Relaxed structures from a DFT study of CHCHCHCHC adsorbed on Pt(111)

They can include metastable forms and reference structures, such as a clean host or a free molecule. Learned potentials proposed many of the starting structures, and made any amorphous part.

A slab (C5H4Pt76), relaxed in rev-vdW-DF2 with the first 38 atoms held:
85
Lattice="12.1874 0 0 -6.0937 10.5546 0 0 0 22.5" pbc="T T F"
Pt 0 0 6
Pt 4.811 0.555 6
Pt 9.622 1.111 6
Pt 2.245 1.667 6
Pt 7.056 2.222 6
Pt -0.321 2.777 6
Pt 4.49 3.333 6
Pt 9.301 3.889 6
Pt 1.924 4.444 6
Pt 6.735 5 6
Pt -0.641 5.555 6
Pt 4.169 6.111 6
Pt -3.207 6.666 6
Pt 1.604 7.222 6
Pt 6.414 7.777 6
Pt -0.962 8.333 6
Pt 3.849 8.888 6
Pt -3.528 9.444 6
Pt 1.283 9.999 6
Pt 3.207 0.37 8.283
Pt 8.018 0.926 8.283
Pt 0.641 1.481 8.283
Pt 5.452 2.037 8.283
Pt 10.263 2.592 8.283
Pt 2.886 3.148 8.283
Pt 7.697 3.703 8.283
Pt 0.321 4.259 8.283
Pt 5.132 4.814 8.283
Pt -2.245 5.37 8.283
Pt 2.566 5.925 8.283
Pt 7.377 6.481 8.283
Pt 0 7.036 8.283
Pt 4.811 7.592 8.283
Pt -2.566 8.147 8.283
Pt 2.245 8.703 8.283
Pt -5.132 9.258 8.283
Pt -0.321 9.814 8.283
Pt 4.49 10.369 8.283
Pt 6.406 0.747 10.525
Pt 11.22 1.289 10.514
Pt 3.857 1.875 10.535
Pt 8.654 2.396 10.52
Pt 1.284 2.978 10.523
Pt -1.281 4.085 10.524
Pt 3.538 4.654 10.534
Pt 0.951 5.757 10.531
Pt 3.193 7.415 10.538
Pt 2.873 10.163 10.525
Pt 1.614 0.187 10.554
Pt 6.113 3.563 10.563
Pt 8.349 5.199 10.574
Pt 5.799 6.321 10.602
Pt -1.638 6.863 10.61
Pt -4.164 7.954 10.592
Pt 0.586 8.511 10.58
Pt 5.476 9.041 10.61
Pt -1.93 9.623 10.565
Pt -0.066 0.118 12.833
Pt 4.82 0.621 12.811
Pt 9.599 1.079 12.824
Pt 2.242 1.785 12.829
Pt 7.052 2.208 12.827
Pt -0.307 2.8 12.828
Pt 4.488 3.383 12.833
Pt 9.344 3.767 12.787
Pt 1.937 4.492 12.83
Pt -0.587 5.52 12.833
Pt 4.146 6.147 12.828
Pt 1.6 7.243 12.849
Pt -3.617 9.633 12.831
Pt 1.265 10.018 12.836
Pt 6.724 4.938 12.941
Pt 3.785 8.921 12.858
Pt -3.187 6.484 12.984
Pt 6.335 7.916 13.031
Pt -0.905 8.362 13.014
C -2.622 8.128 13.957
C 7.695 5.891 14.469
C -3.503 8.831 14.835
C 6.866 6.996 14.951
C 7.313 8.347 15.071
H 8.079 5.176 15.212
H 5.965 6.73 15.517
H -3.123 9.596 15.521
H 6.677 9.025 15.647

A slab (C5H4Pt76), relaxed in rev-vdW-DF2 with the first 38 atoms held:
85
Lattice="12.1874 0 0 -6.0937 10.5546 0 0 0 22.5" pbc="T T F"
Pt 0 0 6
Pt 4.811 0.555 6
Pt 9.622 1.111 6
Pt 2.245 1.667 6
Pt 7.056 2.222 6
Pt -0.321 2.777 6
Pt 4.49 3.333 6
Pt 9.301 3.889 6
Pt 1.924 4.444 6
Pt 6.735 5 6
Pt -0.641 5.555 6
Pt 4.169 6.111 6
Pt -3.207 6.666 6
Pt 1.604 7.222 6
Pt 6.414 7.777 6
Pt -0.962 8.333 6
Pt 3.849 8.888 6
Pt -3.528 9.444 6
Pt 1.283 9.999 6
Pt 3.207 0.37 8.283
Pt 8.018 0.926 8.283
Pt 0.641 1.481 8.283
Pt 5.452 2.037 8.283
Pt 10.263 2.592 8.283
Pt 2.886 3.148 8.283
Pt 7.697 3.703 8.283
Pt 0.321 4.259 8.283
Pt 5.132 4.814 8.283
Pt -2.245 5.37 8.283
Pt 2.566 5.925 8.283
Pt 7.377 6.481 8.283
Pt 0 7.036 8.283
Pt 4.811 7.592 8.283
Pt -2.566 8.147 8.283
Pt 2.245 8.703 8.283
Pt -5.132 9.258 8.283
Pt -0.321 9.814 8.283
Pt 4.49 10.369 8.283
Pt 6.427 0.726 10.535
Pt 11.224 1.286 10.521
Pt 8.65 2.406 10.527
Pt -1.274 4.077 10.525
Pt 8.346 5.189 10.515
Pt -1.576 6.851 10.53
Pt -4.145 7.983 10.521
Pt 5.466 9.074 10.531
Pt -1.888 9.63 10.534
Pt 2.886 10.166 10.529
Pt 1.637 0.221 10.56
Pt 3.864 1.875 10.606
Pt 1.296 2.968 10.574
Pt 6.058 3.517 10.609
Pt 3.522 4.619 10.594
Pt 0.996 5.712 10.607
Pt 5.773 6.302 10.555
Pt 3.205 7.385 10.563
Pt 0.679 8.469 10.585
Pt 4.868 0.539 12.837
Pt 9.607 1.081 12.825
Pt 7.12 2.199 12.846
Pt -0.428 2.725 12.788
Pt 9.311 3.881 12.822
Pt 6.877 5.03 12.832
Pt -0.697 5.563 12.83
Pt 4.372 6.169 12.831
Pt -3.164 6.702 12.822
Pt 6.525 7.835 12.827
Pt -0.942 8.343 12.849
Pt 3.892 8.92 12.813
Pt -3.476 9.472 12.827
Pt -6.085 10.552 12.825
Pt 2.231 1.61 12.944
Pt 1.308 10 12.853
Pt 4.649 3.363 13.031
Pt 1.786 4.327 12.986
Pt 1.588 7.276 13.011
C 2.595 5.866 13.959
C 2.247 2.969 14.471
C 3.711 5.704 14.836
C 3.62 3.123 14.955
C 4.297 4.374 15.072
H 1.463 2.758 15.213
H 4.043 2.286 15.524
H 4.009 6.504 15.523
H 5.228 4.375 15.645

A slab (C5H4Pt76), relaxed in rev-vdW-DF2 with the first 38 atoms held:
85
Lattice="12.1874 0 0 -6.0937 10.5546 0 0 0 22.5" pbc="T T F"
Pt 0 0 6
Pt 4.811 0.555 6
Pt 9.622 1.111 6
Pt 2.245 1.667 6
Pt 7.056 2.222 6
Pt -0.321 2.777 6
Pt 4.49 3.333 6
Pt 9.301 3.889 6
Pt 1.924 4.444 6
Pt 6.735 5 6
Pt -0.641 5.555 6
Pt 4.169 6.111 6
Pt -3.207 6.666 6
Pt 1.604 7.222 6
Pt 6.414 7.777 6
Pt -0.962 8.333 6
Pt 3.849 8.888 6
Pt -3.528 9.444 6
Pt 1.283 9.999 6
Pt 3.207 0.37 8.283
Pt 8.018 0.926 8.283
Pt 0.641 1.481 8.283
Pt 5.452 2.037 8.283
Pt 10.263 2.592 8.283
Pt 2.886 3.148 8.283
Pt 7.697 3.703 8.283
Pt 0.321 4.259 8.283
Pt 5.132 4.814 8.283
Pt -2.245 5.37 8.283
Pt 2.566 5.925 8.283
Pt 7.377 6.481 8.283
Pt 0 7.036 8.283
Pt 4.811 7.592 8.283
Pt -2.566 8.147 8.283
Pt 2.245 8.703 8.283
Pt -5.132 9.258 8.283
Pt -0.321 9.814 8.283
Pt 4.49 10.369 8.283
Pt 1.597 0.172 10.52
Pt 6.413 0.754 10.523
Pt 3.849 1.861 10.524
Pt 8.668 2.43 10.534
Pt 6.081 3.533 10.532
Pt 8.322 5.191 10.538
Pt -4.185 7.939 10.525
Pt 5.442 9.077 10.525
Pt -1.931 9.62 10.514
Pt 2.893 10.205 10.535
Pt 11.243 1.338 10.563
Pt 1.292 2.975 10.574
Pt -1.259 4.097 10.602
Pt 3.492 4.638 10.61
Pt 0.966 5.729 10.592
Pt 5.715 6.287 10.58
Pt -1.582 6.817 10.609
Pt 3.2 7.399 10.565
Pt 0.65 8.518 10.553
Pt 4.821 0.574 12.828
Pt 9.617 1.157 12.833
Pt 2.285 1.541 12.788
Pt 7.065 2.265 12.83
Pt 4.542 3.294 12.834
Pt 9.273 3.921 12.827
Pt 6.727 5.017 12.85
Pt 1.511 7.407 12.83
Pt 6.393 7.793 12.837
Pt -1.032 8.446 12.832
Pt 3.855 8.95 12.811
Pt -3.554 9.407 12.824
Pt 1.276 10.113 12.828
Pt 6.087 10.537 12.826
Pt -0.334 2.713 12.939
Pt -3.274 6.695 12.858
Pt 1.942 4.259 12.985
Pt -0.725 5.688 13.029
Pt 4.223 6.137 13.015
C 2.506 5.903 13.957
C 0.635 3.666 14.468
C 1.624 6.605 14.834
C -0.195 4.771 14.95
C 0.252 6.122 15.068
H 1.018 2.95 15.211
H -1.095 4.505 15.518
H 2.002 7.368 15.522
H -0.385 6.8 15.642

A slab (C5H4Pt76), relaxed in rev-vdW-DF2 with the first 38 atoms held:
85
Lattice="12.1874 0 0 -6.0937 10.5546 0 0 0 22.5" pbc="T T F"
Pt 0 0 6
Pt 4.811 0.555 6
Pt 9.622 1.111 6
Pt 2.245 1.667 6
Pt 7.056 2.222 6
Pt -0.321 2.777 6
Pt 4.49 3.333 6
Pt 9.301 3.889 6
Pt 1.924 4.444 6
Pt 6.735 5 6
Pt -0.641 5.555 6
Pt 4.169 6.111 6
Pt -3.207 6.666 6
Pt 1.604 7.222 6
Pt 6.414 7.777 6
Pt -0.962 8.333 6
Pt 3.849 8.888 6
Pt -3.528 9.444 6
Pt 1.283 9.999 6
Pt 3.207 0.37 8.283
Pt 8.018 0.926 8.283
Pt 0.641 1.481 8.283
Pt 5.452 2.037 8.283
Pt 10.263 2.592 8.283
Pt 2.886 3.148 8.283
Pt 7.697 3.703 8.283
Pt 0.321 4.259 8.283
Pt 5.132 4.814 8.283
Pt -2.245 5.37 8.283
Pt 2.566 5.925 8.283
Pt 7.377 6.481 8.283
Pt 0 7.036 8.283
Pt 4.811 7.592 8.283
Pt -2.566 8.147 8.283
Pt 2.245 8.703 8.283
Pt -5.132 9.258 8.283
Pt -0.321 9.814 8.283
Pt 4.49 10.369 8.283
Pt 1.613 0.178 10.53
Pt 6.433 0.726 10.519
Pt 11.226 1.311 10.527
Pt 3.86 1.83 10.511
Pt 8.658 2.423 10.527
Pt 1.29 2.969 10.527
Pt 6.102 3.528 10.549
Pt -1.286 4.099 10.536
Pt -1.61 6.855 10.53
Pt -1.908 9.601 10.53
Pt 2.915 10.181 10.55
Pt 3.547 4.642 10.584
Pt 8.308 5.199 10.565
Pt 0.982 5.758 10.575
Pt 5.759 6.307 10.597
Pt 3.221 7.385 10.593
Pt -4.213 7.96 10.605
Pt 0.677 8.487 10.575
Pt 5.466 9.063 10.567
Pt 0.037 0.111 12.808
Pt 4.848 0.502 12.827
Pt 9.621 1.218 12.832
Pt 2.265 1.652 12.824
Pt 7.064 2.207 12.832
Pt -0.337 2.821 12.825
Pt 4.485 3.188 12.789
Pt 9.294 3.929 12.832
Pt 1.885 4.37 12.835
Pt -0.623 5.573 12.845
Pt -3.146 6.679 12.836
Pt 3.858 9.055 12.821
Pt -3.462 9.478 12.838
Pt 1.273 10.04 12.832
Pt 6.765 4.978 12.926
Pt -0.925 8.324 12.856
Pt 4.175 5.904 13.03
Pt 1.604 7.224 13.049
Pt 6.5 7.892 13.017
C 3.324 7.403 14.007
C 5.62 5.636 14.486
C 6.199 6.902 14.947
C 4.038 8.305 14.854
C 5.482 8.132 15.064
H 5.426 4.857 15.237
H 7.14 6.835 15.506
H 3.511 8.976 15.54
H 5.97 8.933 15.625

A slab (C5H4Pt76), relaxed in rev-vdW-DF2 with the first 38 atoms held:
85
Lattice="12.1874 0 0 -6.0937 10.5546 0 0 0 22.5" pbc="T T F"
Pt 0 0 6
Pt 4.811 0.555 6
Pt 9.622 1.111 6
Pt 2.245 1.667 6
Pt 7.056 2.222 6
Pt -0.321 2.777 6
Pt 4.49 3.333 6
Pt 9.301 3.889 6
Pt 1.924 4.444 6
Pt 6.735 5 6
Pt -0.641 5.555 6
Pt 4.169 6.111 6
Pt -3.207 6.666 6
Pt 1.604 7.222 6
Pt 6.414 7.777 6
Pt -0.962 8.333 6
Pt 3.849 8.888 6
Pt -3.528 9.444 6
Pt 1.283 9.999 6
Pt 3.207 0.37 8.283
Pt 8.018 0.926 8.283
Pt 0.641 1.481 8.283
Pt 5.452 2.037 8.283
Pt 10.263 2.592 8.283
Pt 2.886 3.148 8.283
Pt 7.697 3.703 8.283
Pt 0.321 4.259 8.283
Pt 5.132 4.814 8.283
Pt -2.245 5.37 8.283
Pt 2.566 5.925 8.283
Pt 7.377 6.481 8.283
Pt 0 7.036 8.283
Pt 4.811 7.592 8.283
Pt -2.566 8.147 8.283
Pt 2.245 8.703 8.283
Pt -5.132 9.258 8.283
Pt -0.321 9.814 8.283
Pt 4.49 10.369 8.283
Pt 6.414 0.745 10.531
Pt 3.861 1.862 10.509
Pt 1.269 2.956 10.549
Pt 6.111 3.534 10.529
Pt 3.531 4.642 10.521
Pt 8.336 5.171 10.529
Pt 0.948 5.726 10.529
Pt -1.625 6.831 10.535
Pt 3.196 7.426 10.548
Pt 0.626 8.508 10.53
Pt -1.935 9.624 10.525
Pt 1.582 0.187 10.583
Pt 11.22 1.272 10.595
Pt 8.682 2.362 10.607
Pt -1.283 4.035 10.564
Pt 5.78 6.333 10.576
Pt -4.198 7.963 10.576
Pt 5.463 9.09 10.595
Pt 2.887 10.192 10.567
Pt 4.817 0.571 12.831
Pt 2.373 1.726 12.786
Pt 7 2.252 12.847
Pt 4.526 3.375 12.822
Pt 9.259 3.932 12.837
Pt 1.934 4.453 12.824
Pt -0.675 5.533 12.831
Pt 4.144 6.075 12.825
Pt -3.227 6.67 12.846
Pt 1.513 7.17 12.831
Pt -0.985 8.3 12.828
Pt 3.705 8.804 12.822
Pt -3.438 9.441 12.837
Pt 1.175 9.978 12.813
Pt -0.317 2.811 12.923
Pt 6.728 5.022 12.854
Pt 0.176 0.101 13.027
Pt 9.485 1.124 13.019
Pt 6.421 7.769 13.05
C 5.403 9.166 14.007
C -0.311 1.486 14.482
C 10.492 1.352 14.946
C 4.266 9.332 14.856
C 9.788 0.114 15.067
H 0.462 1.708 15.232
H 10.081 2.198 15.509
H 3.953 8.54 15.542
H 8.851 0.136 15.629
